With r²SCAN, we obtain for BaLa2Co [R3m] a DOS within ~0.4 eV of EF of 1.004 states/eV per atom.

Calculations on Sn2Sb2O4ICl [Amm2] with HSE yield a theoretical bandgap energy of 2.48 eV.

Calculations on monoclinic Nb₂GaScO₈ [P2, No. 3] ((1+1) SL) with HSE yield an atomic volume of 11.1 Å3/atom.

Calculations on trigonal ZnHg₅SeSTe₄ [P3m1, No. 156] ((2+2) SL) with vdW-DF3-opt2 yield a theoretical bandgap energy of 0.00 eV.

With MACE-MPA-0 (machine-learned potential), we obtain for tetragonal ordered InAs₀.₅P₀.₅ [P4/mmm, No. 123] ((1+1) SL) an atomic volume of 22.2 Å3/atom.

Calculations on orthorhombic Ni₂MnHfLu [Pmmn, No. 59] ((2+2) SL) with r²SCAN yield an atomic volume of 16.6 Å3/atom.

Calculations on tetragonal ordered K₀.₅Na₀.₅NbO₃ [P4mm, No. 99] ((2+2) SL) with DD-RSH-CAM yield a strong-absorption onset (α = 10 μm⁻¹) of 5.064 eV, a reflectance at 589 nm of 12.22 %, a n at 589 nm of 2.075, an imaginary part of the refractive index at 589 nm of 0.000, a n at 193 nm of 2.815 and an imaginary part of the refractive index at 193 nm of 1.083. Measurements on K0.5Na0.5NbO3 (alloy, Amm2) find a refractive index of 2.247 (film, at 670 nm, in the basal plane, 298 K, waveguide refractometry).

Calculations on AgNiIn2 [P-6m2] with optB86b-vdW yield a DOS within ~0.4 eV of EF of 0.508 states/eV per atom.